First-principles data

SOGGA gives PbZnS2 in P4/mmm a C13 of 33.02 GPa, a C33 of 151.6 GPa, a C44 of 21.90 GPa, a Hill-averaged Poisson ratio of 0.302, a longitudinal sound velocity v_l (polycrystalline) of 4.125 km/s and a transverse elastic wave velocity in the polycrystal of 2.197 km/s.
HSE06+D3(BJ) gives Ta₂Re₂S₅Te₃ in P3m1 a DOS within ~0.4 eV of E_F of 0.550 states/eV per atom.
DFT (PBEsol) gives Co₄PtFe in Pmm2 a net magnetic moment μ of 1.60 μB/atom.
r2SCAN meta-GGA gives CoPtAl2 in P21 (+1.5% uniaxial strain along [100], other dimensions held) a DOS within ~0.2 eV of E_F of 0.236 states/eV per atom, a spin polarization near the Fermi level of -19.31 % and a maximum atom-resolved spin moment of 1.196 μB.
B3LYP predicts that Y2ScBiS6 in C2/m has a computed energy band gap of 1.79 eV.
mTASK gives AgCN in R3m (-0.5% (112̄0) biaxial strain) a computed smallest valence-to-conduction band gap at the same k-point of 5.277 eV.
optB88-vdW gives SrCd4Ge3 in P4/mmm a formation energy per atom of -0.18 eV per atom.
PET-OMAD-S (machine-learned potential) gives SrLiAs in P6₃/mmc a C44 of 34.98 GPa, a Hill-averaged Poisson ratio of 0.178, a longitudinal sound velocity v_l (polycrystalline) of 4.531 km/s, a transverse elastic wave velocity in the polycrystal of 2.836 km/s and a θ_D from the mean sound velocity of 326.7 K.
r2SCAN meta-GGA gives Hf5MoNi4 in P4/mmm (on the lattice of Hf5MoRu4) a mean nearest-neighbor separation of 2.795 Å and a mean bond length between the Ni site and its 8 nearest neighbours of 2.805 Å.
WC predicts that NbPdSi in Pnma has a DOS within ~0.4 eV of E_F of 0.573 states/eV per atom.
DFT-LDA gives SrTe₃ in P4̄2₁m (under 2 GPa) a volume per atom of 29.1 Å³ per atom.
PBEsol+DMFT predicts that LiBa₂RuO₆ in I4/mmm (using the LiSr₂RuO₆ cell parameters) has a computed energy band gap of 0.00 eV.
r2SCAN meta-GGA predicts that Ge₇SSe₅Te in R3m has a lattice constant a of 3.937 Å, a unit-cell parameter c of 74.72 Å, a crystal density of 5.278 g/cm³ and a mean nearest-neighbor separation of 2.638 Å.
BEEF-vdW gives Ni₄Mo₃WS₁₆ in C2 a DOS within ~0.4 eV of E_F of 0.631 states/eV per atom.
vdW-DF-cx gives VSn2PtS8 in P2/m (-3.6% uniaxial strain along [100], other dimensions held) a computed energy band gap of 0.00 eV.
DFT-LDA gives VNi₇ in Fm3̄m a DOS within ~0.2 eV of E_F of 1.414 states/eV per atom, a spin polarization near the Fermi level of -21.96 % and a maximum atom-resolved spin moment of 0.333 μB.
rev-vdW-DF2 predicts that NbW3Se6Te2 in P3m1 has a volume per atom of 22.1 Å³ per atom.
r2SCAN+D3(BJ) gives α-N in Pa3̄ (-3.6% uniaxial deformation along [110], cell otherwise fixed) a total energy per atom referenced to zero strain of 2.722 meV atom⁻¹ and a uniaxial stress (tension positive) of -0.254 GPa.
DFT (PBEsol) gives TlNiGaF₆ in P312 a formation energy per atom of -2.11 eV per atom.
DFT (PBEsol) predicts that Cu₂ZnSnS₃Se in Cc (+2% (001) biaxial strain) has a computed energy band gap of 0.00 eV.
DFT (PBEsol) gives NaLi₂Rh₃Se₆ in R3̄ (using the NaLi₂Rh₃S₆ cell parameters) a computed smallest valence-to-conduction band gap at the same k-point of 0.549 eV.
r2SCAN meta-GGA predicts that K₂MnGeF₆ in R3̄ has a hole effective mass (harmonic mean over directions) of 0.801 m₀ and a maximum atom-resolved spin moment of 4.583 μB.
HSE06 hybrid DFT gives FeCoPt in Pnma (on the lattice of FeCoNi) a computed energy band gap of 0.00 eV.
DFT (PBEsol) predicts that Pb₆Se₅ in C2/m has a formation energy per atom of -0.40 eV per atom.